* KReN₂ (space group P6₃/mmc, hexagonal): r²SCAN formation energy -0.31 eV/atom